With r2SCAN+rVV10, we obtain for Zr7P6Te2 (P-3m1) a formation energy of -1.4 eV per atom.